{"formula": "Ca2Ni2In intermetallic", "sg": "Immm, #71", "xc": "r²SCAN", "mean net atomic charge of Ca from Bader analysis [e]": 1.30, "mean net atomic charge of Ni from Bader analysis [e]": -0.99, "mean net atomic charge of In from Bader analysis [e]": -0.62}
{"formula": "Ca3Ni4Zn4 intermetallic", "sg": "I-43m, #217", "xc": "r²SCAN", "unscreened Drude plasma energy [eV]": 3.41, "energy of the lowest plasmon mode [eV]": 12.13, "−ε′/ε″ (633 nm)": 0.61, "solar absorptance of an opaque sample [%]": 36, "luminous transmittance of a 10 nm thick film [%]": 36, "avg. Im ε_inter for λ from 800 to 2500 nm": 41}
{"formula": "TaNbCrFe intermetallic", "sg": "P4mm, #99", "xc": "r²SCAN", "shortest Nb–Cr bond length [Å]": 2.66, "shortest Ta–Fe bond length [Å]": 2.66}
{"formula": "Rb2Tl2PdO6 (rubidium thallium palladium oxide)", "sg": "C2/m, #12", "xc": "r²SCAN", "shortest Pd–O bond length [Å]": 2.02, "shortest Tl–O bond length [Å]": 2.30, "shortest Rb–O bond length [Å]": 2.82}
{"formula": "BaGa2Sb2 (barium gallium antimonide)", "sg": "R-3m, #166", "xc": "r2SCAN+rVV10", "PDOS(EF) of barium 5d orbitals per eV per atom of Ba": 0.004, "PDOS(EF) of gallium 4s orbitals per eV per atom of Ga": 0.003, "PDOS(EF) of gallium 4p orbitals per eV per atom of Ga": 0.001, "PDOS(EF) of antimony 5s orbitals per eV per atom of Sb": 0.001, "PDOS(EF) of antimony 5p orbitals per eV per atom of Sb": 0.008}
{"formula": "TlSeS2", "sg": "P1, #1", "xc": "r2SCAN+rVV10", "average QTAIM atomic volume of Tl [Å^3]": 30.9, "average QTAIM atomic volume of Se [Å^3]": 28.9, "average QTAIM atomic volume of S [Å^3]": 26.2}
{"formula": "BaCaCu2P2 (barium calcium copper phosphide)", "sg": "P-3m1, #164", "xc": "r²SCAN", "L* (CIELAB colour)": 69, "color coordinate a*": -3, "b* value": -3, "chroma in the CIE L*a*b* colour space": 4}
{"formula": "SrAl2C2 (strontium aluminum carbide)", "sg": "P-3m1, #164", "xc": "r²SCAN", "effective mass of electrons in the (001) plane [m₀]": 0.29, "electron effective mass me* along the c direction [m₀]": 0.99}